With ωB97M-V without VV10//ωB97X-D3(BJ), we obtain for gaseous Nb(O)H(OiPr)2 (name: hydridodiisopropoxooxoniobium) a μ_tot of 2.73 D.

Calculations on an O atom (neighbours Ga at 1.77 Å (which has 4 O), Zn at 1.89 Å (3 O), Zn at 1.97 Å (4 O); 2.94 Å from the defect) at an O vacancy (charge +2; the missing O was bonded to 3 Ga; nearest metals Ga at 2.3 Å, Ga at 2.3 Å, Ga at 2.9 Å, Zn at 3.0 Å and Ga at 3.0 Å) in amorphous oxide with a metal composition of In:Ga:Zn = 1:4:1 (smeared by 1 eV, energy axis anchored to the peak position measured for ZnO) with LAK with a full core hole on r²SCAN geometries (remark: not checked against measurements; a learned potential made the glass; includes a lasting rearrangement of the glass) yield an O K-edge XANES peak height (absolute cross section, peak 1 of 4) of 1.00 Mb, a maximum cross-section σ_max of O K-edge absorption peak 2 of 4 of 0.84 Mb, an O K-edge XAS peak height (absolute cross section, 3rd of 4 peaks) of 0.66 Mb and an oxygen K-edge X-ray absorption cross section at peak 4 of 4 of 0.41 Mb.

With HSE06//r²SCAN+rVV10, we obtain for the removal of one surface atom as H2O(g) on initially bare rutile GeO2(110) surface at HF coverage of 8.4 nm⁻² (lateral cell area of 1.07 nm²) (remark: not checked against measurements; an upper bound; sensitive to the slab's thickness) a removal energy at the easiest site found, with any ligands taken from the surface of 0.81 eV.

With rev-vdW-DF2, we obtain for the band of the bend of OH bonded to Si (mixed with the Si-O stretch of OH bonded to Si; motion of the slab's own bonds; the 3rd highest in wavenumber of 3 such; one mode per cell) at the reacting site after the step O-Ru(C5H5)(CO)2* + H2O → O-Ru(OH)(CO)2* + CpH (earlier: RuCpEt(CO)2 binds at O-H and loses Et as C2H6) on α-cristobalite SiO2(101) with a single-silanol density of 4.9 nm⁻² (lateral cell size 1.6 nm²) (remark: such values missed their lab check in r2SCAN+rVV10; the product may have lower forms) a band position (harmonic approximation) of 970 1/cm.

With HSE06, we obtain for the carbon-lanthanum pair (C_{O}–La_{Hf}) in o-hafnium oxide (Pca2_1, #29) (charge 0, spin 1/2, on the O site with 4 Hf at a mean 2.18 Å, about C1 symmetry, nucleus: Hf with 6 O at 1.99 to 2.30 Å and 1 C at 2.17 Å, 2.17 Å from the atom with the most spin) (remark: the electron may be partly the host's own) a Voronoi atomic spin population ρ of 0.022 electrons, a p-projected spin magnetization within the atom's PAW sphere of 0.001 electrons and a d-projected spin magnetization within the atom's PAW sphere of 0.020 electrons.

With rev-vdW-DF2, we obtain for ZrSSe (Se-Zr-S from the top) on HfSe2 in the AbC CbA stacking (anion positions in capital letters, lowest plane first, strained to remove the lattice mismatch) (remark: not checked against measurements) a ΔV (top vacuum − bottom vacuum) of -116.5 mV.

With HISS, we obtain for O_i near the a-HfO2/a-In2O3 interface (interface 2, 2.9 Å into a-In2O3, charge +1: bonded to 1 Hf + 2 In, charge -2: bonded to 4 In) (remark: one site in one model; one charge is only metastable; the glass itself may hold the carrier; the defect moves or rebonds away from this site; its depth differs with its charge; the same calculation in HSE06 missed its lab check) a defect level (0/-1) above E_V of a-In2O3 of 3.39 eV.

Calculations on the step along [1-10] on the (110) surface of MoSi2 (C11b structure, unreconstructed, one layer high, from the vicinal (3 3 -2) surface with terraces 11.7 Å wide, second lowest-energy edge termination in PBEsol at midway chemical potentials, whose least coordinated atom is Si with 5 neighbours, stoichiometric) with RPBE on rescaled PBEsol geometries (remark: such dipoles came out smaller than the few measured ones) yield a step dipole moment per repeat unit (positive when it reduces the work function) of -0.277 D.

With optB88-vdW//rev-vdW-DF2, we obtain for the reaction Pt(MeCp)(CH3)3(g) + 41/2 O3(g) → Pt(s) + 9 CO2(g) + 11/2 H2(g) + 41/2 O2(g) + 5/2 H2O(g) (remark: this method missed its lab check, putting depositions too far uphill) a reaction energy without zero-point or thermal corrections of -69.75 eV, a reaction free energy at 200 °C with each gas at 1 bar of -80.53 eV, a reaction free energy at 300 °C with each gas at 1 bar of -82.66 eV and a reaction free energy at 400 °C with each gas at 1 bar of -84.75 eV.

With HISS, we obtain for the nitrogen-vacancy pair (N_{O}–Vac_{Zn}) in IGZO (InGaZnO4) (P2/m, #10) (cations ordered, O site, first shell of 2 Ga + 2 Zn with mean distance 2.03 Å, m_tot = 0 μB at q = -1 and 1 μB at q = -2, metastable (not lowest-energy) state at q = -1) (remark: one charge is never the lowest (negative U); a lower electronic state was found; such barriers missed their lab check, and real ones can be far lower) a classical barrier to electron trapping by the defect in charge state -1, from configuration-coordinate curves of 0.81 eV, a Marcus electron-capture barrier, q = -1 of 1.06 eV, a classical hole capture barrier at charge -2 from the configuration coordinate diagram of 0.01 eV and a Marcus hole-capture barrier, q = -2 of 0.00 eV.

With PBEsol on HSE06 geometries, we obtain for the oxygen-sulfur pair (O_{N}–S_{N}) in wurtzite aluminum nitride (P6_3mc, #186) (charge +1, spin 1/2, about C1 symmetry, nucleus: Al with 2 N at 1.86 to 1.87 Å, 1 O at 1.97 Å and 1 S at 2.28 Å, with the most spin) (remark: this charge is never the stable one; the isotropic part lacks core polarization) a ²⁷Al isotropic hyperfine coupling constant of 390 MHz and a ²⁷Al anisotropic hyperfine constant b (A∥ = a + 2b) of 26.1 MHz.

With r²SCAN+rVV10, we obtain for the band of the antisymmetric Si-N stretch of NH bonded to two Si (one mode per cell) at the reacting site before the step N-H* + Hf(NMe2)4 → N-Hf(NMe2)3* + HNMe2 on β-Si3N4(0001) surface terminated with 6.0 NH2 and 6.0 NH per nm² (lateral cell size 1.5 nm²) (remark: not checked against measurements; less sure, as it couples to atoms that were held) an infrared band strength per cell for out-of-plane polarisation of 3.3 km/mol.

Calculations on an O atom (bonded to 2 In and 1 Ga; 3.28 Å from the defect) at interstitial H (charge +1; as a hydroxyl; nearest metals Ga at 2.5 Å, In at 2.6 Å, Ga at 2.7 Å, In at 2.9 Å and Ga at 2.9 Å) in amorphous oxide with a metal composition of In:Ga:Zn = 2:3:1 with r2SCAN (remark: not checked against measurements; a learned potential made the glass; without the cell's charged background, about 0.2 eV higher per unit of positive charge; with the core hole its sign may differ) yield an initial-state chemical shift of the O 1s binding energy from its mean in the defect-free film of -0.28 eV and an O 1s BE shift (initial state only, same atom, defective minus pristine) of 0.11 eV.

With r²SCAN ΔSCF on r²SCAN+rVV10 geometries, we obtain for a surface Cu atom (bonded to 9 Cu, and to Br of the adsorbate; 0.1 Å above the adsorbate-free surface's top heavy atom; one of 6 alike) beside reacted GaBr3 (split into BrGa (on Cu) and 2 × Br (on Cu)) on clean (111) surface of copper (at a coverage of 1.14/nm²) (remark: its lab check passed, but had no case like this; other products may be lower) an E_B(Cu 2p3/2) (E_F = 0, calibrated to one experimental line) of 932.59 eV, a Cu 2p3/2 binding energy shift relative to the substrate peak of -0.21 eV, an initial-state component of the Cu 2p3/2 binding energy shift with respect to the substrate line of -0.34 eV and a final-state (screening) contribution to the Cu 2p3/2 binding energy shift from the substrate line of 0.13 eV.

With PBE0-D3(BJ) on r²SCAN+rVV10 geometries, we obtain for one N2 molecule in BSG dielectric containing four boron atoms per 15 silicon atoms (represented by Si30B8O72) (remark: not checked against measurements; the glass is a bond-switching model) an overall permeation barrier along the optimal minimum-energy path (MEP) through the glass, referenced to the isolated gas species (5-cell median) of 0.83 eV and a migration barrier from the lowest-energy site to the highest saddle point on the most favorable path through the glass, median across 5 simulation cells of 1.13 eV.

Calculations on an N atom (bonded to H and 2 C, and to Ir of the surface) of intact adsorbed HNEt2 on clean (111) surface of iridium (at a coverage of 0.98/nm²) with r²SCAN on r²SCAN+rVV10 geometries yield a ground-state Bader charge of N of -1.08 e, an atoms-in-molecules (AIM) charge on N with the core vacancy present and its charge counted of -1.18 e and a Bader electrons gained by the adsorbate upon core-hole creation (overestimates the charge transfer) of 0.48.

Calculations on a regular Ga–O bond near the Al2SiO5/GaN(0001) interface (0.1 Å into the amorphous Al2SiO5 from interface 1, the Ga face, (0001), of GaN against Al2SiO5, total charge 0, reaction: Ga-O + H2 → Ga-H + H-O) with r2SCAN (remark: one path at one site in one model; not checked against measurements) yield an initial-state energy on the reaction path, measured from the bare neutral site and isolated H2 of 0.88 eV and an energy at the top of the minimum-energy path relative to the unreacted neutral site and isolated H2 of 2.09 eV.

With RPBE on rescaled r²SCAN geometries, we obtain for O trapped at a vacancy of Ta in TaB2 (P6/mmm) (remark: not checked against measurements; the real crystal is probably full of vacancies, unlike this ideal one) a base-10 logarithm of the number of vacancies per host atom needed to bind half of the oxygen atoms at 100 °C of -14.3, a base-10 logarithm of the number of vacancies per host atom needed to bind half of the oxygen atoms at 400 °C of -8.3 and a base-10 logarithm of the number of vacancies per host atom needed to bind half of the oxygen atoms at 800 °C of -5.6.

With rev-vdW-DF2, we obtain for solid Zn(C8H14NO)2 (C8H14NO has SMILES CC([O-])=CC(C)=NC(C)C) (molecular crystal, space group Iba2, 4 formula units per primitive cell) (remark: this method missed its lab check on differences between like compounds; melting and decomposition are ignored; this method overstates metal-organics' vapor pressures, on average over tenfold; this functional's sublimation energies depend on the pseudopotentials) a log₁₀[p_vap(25 °C)/Pa] of -5.5, a log₁₀[p_vap(125 °C)/Pa] of 0.4, a log₁₀[p_vap(175 °C)/Pa] of 2.3, a log₁₀[p_vap(225 °C)/Pa] of 3.9 and a T_sub(P_vap = 1 Torr) of 442 K.

With DD-PBE0 on HSE06 geometries, we obtain for the nitrogen-nitrogen pair (N_{B}–N_{B}) in hexagonal boron nitride (at the measured lattice, charge -1, spin 1/2, about C1 symmetry, nucleus: B with 3 N at 1.46 to 1.49 Å, 2.5 Å from the atom with the most spin) (remark: a lower, rearranged state exists) an isotropic hyperfine parameter a for ¹¹B of 10.6 MHz, a b(¹¹B) (A∥ = a + 2b) of 1.68 MHz, a C_Q(¹¹B) of 3.00 MHz and a Voronoi atomic spin population ρ of 0.014 electrons.

With r²SCAN with HSE06 band edges, we obtain for bismuth on the calcium site (Bi_{Ca}) in calcium fluoride (CaF2) (Fm-3m, #225) (remark: a further charge may be stable; the carriers may be the host's own; a charge may not be stable) a most positive stable charge state of 3 e.

With r²SCAN on HSE06 geometries, we obtain for vanadium on the silicon site complexed with a silicon vacancy defect in 4H-silicon carbide (4H polytype, charge -1, spin 1, on the hexagonal site of Si and the quasi-cubic site of Si, about Cs symmetry, nucleus: V with 4 C at 1.77 to 2.01 Å, part of the defect, 3.1 Å from the atom with the most spin) (remark: transition-metal guests' couplings missed their lab check; the orbital term is left out, and may be large) a ⁵¹V isotropic HFCC of -1.79 MHz and a ⁵¹V anisotropic hyperfine coupling constant b (A_∥ = A_iso + 2b) of 2.09 MHz.

Calculations on Zn2SnO4 (P4122) doped to 1.5×10²¹ cm⁻³ with F on the O sublattice (3.12% of sites) (neutral periodic dopants (3 Zn, 1 Sn neighbours), undoped r2SCAN lattice, 1 site symmetry, no spin-orbit) with TASK on r²SCAN geometries (remark: not checked against measurements; another form is close in energy, and other methods may prefer it) yield an electron Fermi energy (E_F − E_c) with the donors replaced by host atoms and their electrons compensated by jellium of 1.301 eV.

With HSE06, we obtain for nickel on the cadmium site (Ni_{Cd}) in Mg3CdTe4 (P-43m, #215) (ordered alloy) (remark: this method missed its lab check on levels) a ZPL energy for hole capture by the -1 charge state of 1.66 eV, a lattice relaxation energy for hole capture by the -1 charge state of 0.20 eV, an avg. phonon energy (h⁺ capture at q = -1) of 30 meV, a lower limit of the Huang-Rhys parameter for hole capture at q = -1 of 6.5, a classical barrier for nonradiative hole capture in charge state -1 of 2.72 eV and an emission peak energy for radiative hole capture in charge state -1 of 1.46 eV.